Electrons in Ca5P3F (P63/mcm) was studied in HSE06 + spin-orbit coupling, where its S at carrier concentration 1e+18 cm⁻³ and T = 300 K equals -584 μV K⁻¹, its S at carrier concentration 1e+19 cm⁻³ and T = 300 K equals -389 μV K⁻¹, its S at carrier concentration 1e+20 cm⁻³ and T = 300 K equals -212 μV K⁻¹ and its S at carrier concentration 1e+21 cm⁻³ and T = 300 K equals -68 μV K⁻¹.
Within r2SCAN + spin-orbit coupling, holes in InTe2Se (P21/m) (remark: The undoped crystal's own electrons and holes change the coefficient by 10 μV/K or more up to 10²¹ per cm³ at 300 K, up to 10²¹ at 600 K and up to 10²¹ at 900 K, and the second set's often at heavier doping and lower temperature too. Those values, of which some even have their sign reversed, hang on the overlap, and on giving electrons and holes the same relaxation time. r2SCAN can close a real gap) is found to have a S at carrier concentration 1e+20 cm⁻³ and T = 300 K of 0 μV K⁻¹.
Within HSE06 + spin-orbit coupling, negative charge carriers (e⁻) in O5Sc2Se (P2_1/c) is found to have a S at carrier concentration 1e+21 cm⁻³ and T = 300 K of -56 μV K⁻¹.
Within HSE06 + spin-orbit coupling, valence-band holes in AgBaSe2TeY (Cmcm) is found to have a S at carrier concentration 1e+21 cm⁻³ and T = 300 K of 27 μV K⁻¹.
Within HSE06 + spin-orbit coupling, negative charge carriers (e⁻) in BeS (beryllium monosulfide) (P6_3mc) is found to have a S at carrier concentration 1e+18 cm⁻³ and T = 300 K of -491 μV K⁻¹, a S at carrier concentration 1e+19 cm⁻³ and T = 300 K of -295 μV K⁻¹, a S at carrier concentration 1e+20 cm⁻³ and T = 300 K of -111 μV K⁻¹ and a S at carrier concentration 1e+21 cm⁻³ and T = 300 K of -26 μV K⁻¹.
Within HSE06 + spin-orbit coupling, negative charge carriers (e⁻) in spinel zinc aluminum selenide is found to have a S at carrier concentration 1e+18 cm⁻³ and T = 300 K of -416 μV K⁻¹, a S at carrier concentration 1e+19 cm⁻³ and T = 300 K of -238 μV K⁻¹, a S at carrier concentration 1e+20 cm⁻³ and T = 300 K of -112 μV K⁻¹ and a S at carrier concentration 1e+21 cm⁻³ and T = 300 K of -29 μV K⁻¹.
Within r2SCAN + spin-orbit coupling, negative charge carriers (e⁻) in Al4C4Hf (P-3m1) (remark: The undoped crystal's own electrons and holes change the coefficient by 10 μV/K or more up to 10²⁰ per cm³ at 300 K, up to 10²¹ at 600 K and up to 10²¹ at 900 K, and the second set's often at heavier doping and lower temperature too. Those values, of which some even have their sign reversed, hang on the overlap, and on giving electrons and holes the same relaxation time. r2SCAN can close a real gap) is found to have a S at carrier concentration 1e+20 cm⁻³ and T = 300 K of 1 μV K⁻¹.
Within r2SCAN + spin-orbit coupling, valence-band holes in alpha-Al2BaGe2 (remark: The undoped crystal's own electrons and holes change the coefficient by 10 μV/K or more up to 10²⁰ per cm³ at 300 K, up to 10²⁰ at 600 K and up to 10²⁰ at 900 K, and the second set's often at heavier doping and lower temperature too. Those values, of which some even have their sign reversed, hang on the overlap, and on giving electrons and holes the same relaxation time. r2SCAN can close a real gap. HSE06 gives these bands no gap) is found to have a S at carrier concentration 1e+18 cm⁻³ and T = 300 K of -6 μV K⁻¹, a S at carrier concentration 1e+19 cm⁻³ and T = 300 K of -3 μV K⁻¹ and a S at carrier concentration 1e+20 cm⁻³ and T = 300 K of 14 μV K⁻¹.
Within HSE, valence-band holes in GeIn4S4 (Pa-3) is found to have a S at carrier concentration 1e+21 cm⁻³ and T = 300 K of 52 μV K⁻¹.
Within HSE06 + spin-orbit coupling, holes in VFe4AlSi2 (R-3m) is found to have a S at carrier concentration 1e+18 cm⁻³ and T = 300 K of 569 μV K⁻¹, a S at carrier concentration 1e+19 cm⁻³ and T = 300 K of 373 μV K⁻¹, a S at carrier concentration 1e+20 cm⁻³ and T = 300 K of 194 μV K⁻¹ and a S at carrier concentration 1e+21 cm⁻³ and T = 300 K of 72 μV K⁻¹.
Within HSE06 + spin-orbit coupling, negative charge carriers (e⁻) in AuCaP (P6_3/mmc) is found to have a S at carrier concentration 1e+18 cm⁻³ and T = 300 K of -92 μV K⁻¹, a S at carrier concentration 1e+19 cm⁻³ and T = 300 K of -108 μV K⁻¹, a S at carrier concentration 1e+20 cm⁻³ and T = 300 K of -89 μV K⁻¹ and a S at carrier concentration 1e+21 cm⁻³ and T = 300 K of -54 μV K⁻¹.
Within HSE06 + spin-orbit coupling, negative charge carriers (e⁻) in Ge2Sb2Se5 (P-3m1) is found to have a S at carrier concentration 1e+18 cm⁻³ and T = 300 K of 8 μV K⁻¹.
Negative charge carriers (e⁻) in MgO (magnesium monoxide) (P6_3/mmc) was studied in HSE06 + spin-orbit coupling, where its S at carrier concentration 1e+18 cm⁻³ and T = 300 K equals -379 μV K⁻¹, its S at carrier concentration 1e+19 cm⁻³ and T = 300 K equals -192 μV K⁻¹ and its S at carrier concentration 1e+20 cm⁻³ and T = 300 K equals -61 μV K⁻¹.
Within HSE06 + spin-orbit coupling, valence-band holes in BiSb3Te6 (R3m) is found to have a S at carrier concentration 1e+21 cm⁻³ and T = 300 K of 11 μV K⁻¹.
Electrons in Ba6Mg7H26 (Immm) was studied in r2SCAN + spin-orbit coupling, where its S at carrier concentration 1e+21 cm⁻³ and T = 300 K equals -24 μV K⁻¹.
Within r2SCAN + spin-orbit coupling, electrons in Bi3ScS6 (P21/m) (remark: The undoped crystal's own electrons and holes change the coefficient by 10 μV/K or more up to 10¹⁹ per cm³ at 900 K, and the second set's often at heavier doping and lower temperature too. Those values hang on the gap, and on giving electrons and holes the same relaxation time. r2SCAN usually makes a gap too narrow. HSE06 gives these bands a gap of 1.07 eV) is found to have a S at carrier concentration 1e+21 cm⁻³ and T = 300 K of -13 μV K⁻¹.
Holes in BaDy2PdO5 (P4/mbm) was studied in HSE, where its S at carrier concentration 1e+18 cm⁻³ and T = 300 K equals 713 μV K⁻¹, its S at carrier concentration 1e+19 cm⁻³ and T = 300 K equals 515 μV K⁻¹, its S at carrier concentration 1e+20 cm⁻³ and T = 300 K equals 327 μV K⁻¹ and its S at carrier concentration 1e+21 cm⁻³ and T = 300 K equals 171 μV K⁻¹.
Within HSE06 + spin-orbit coupling, valence-band holes in Zr2TlC (zirconium thallium carbide) (P6_3/mmc) is found to have a S at carrier concentration 1e+18 cm⁻³ and T = 300 K of 7 μV K⁻¹, a S at carrier concentration 1e+19 cm⁻³ and T = 300 K of 7 μV K⁻¹ and a S at carrier concentration 1e+20 cm⁻³ and T = 300 K of 7 μV K⁻¹.
Negative charge carriers (e⁻) in AgAlO2 (silver aluminium oxide) (P6_3/mmc) was studied in HSE06 + spin-orbit coupling, where its S at carrier concentration 1e+21 cm⁻³ and T = 300 K equals -24 μV K⁻¹.
Valence-band holes in Al3C3Sc (P6_3/mmc) was studied in r2SCAN + spin-orbit coupling (remark: The undoped crystal's own electrons and holes change the coefficient by 10 μV/K or more up to 10¹⁹ per cm³ at 600 K and up to 10²⁰ at 900 K, and the second set's often at heavier doping and lower temperature too. Those values, of which some even have their sign reversed, hang on the gap, and on giving electrons and holes the same relaxation time. r2SCAN usually makes a gap too narrow. HSE06 gives these bands a gap of 0.74 eV), where its S at carrier concentration 1e+21 cm⁻³ and T = 300 K equals 34 μV K⁻¹.
Negative charge carriers (e⁻) in Ba5Bi2OTe (P4/mmm) was studied in HSE06 + spin-orbit coupling, where its S at carrier concentration 1e+18 cm⁻³ and T = 300 K equals -322 μV K⁻¹, its S at carrier concentration 1e+19 cm⁻³ and T = 300 K equals -147 μV K⁻¹ and its S at carrier concentration 1e+20 cm⁻³ and T = 300 K equals -46 μV K⁻¹.
Within r2SCAN + spin-orbit coupling, negative charge carriers (e⁻) in As2S4Sn3Te2 (R-3m) (remark: The undoped crystal's own electrons and holes change the coefficient by 10 μV/K or more up to 10¹⁸ per cm³ at 300 K, up to 10¹⁹ at 600 K and up to 10²⁰ at 900 K, and the second set's often at heavier doping and lower temperature too. Those values, of which some even have their sign reversed, hang on the gap, and on giving electrons and holes the same relaxation time. r2SCAN usually makes a gap too narrow. HSE06 gives these bands a gap of 0.18 eV) is found to have a S at carrier concentration 1e+18 cm⁻³ and T = 300 K of 2 μV K⁻¹.
Valence-band holes in AsCa3Sb (Pmmn) was studied in HSE06 + spin-orbit coupling, where its S at carrier concentration 1e+21 cm⁻³ and T = 300 K equals 17 μV K⁻¹.
Holes in GaC4N2H4Cl3 (C2/c) was studied in HSE06 + spin-orbit coupling, where its S at carrier concentration 1e+18 cm⁻³ and T = 300 K equals 747 μV K⁻¹, its S at carrier concentration 1e+19 cm⁻³ and T = 300 K equals 549 μV K⁻¹, its S at carrier concentration 1e+20 cm⁻³ and T = 300 K equals 351 μV K⁻¹ and its S at carrier concentration 1e+21 cm⁻³ and T = 300 K equals 155 μV K⁻¹.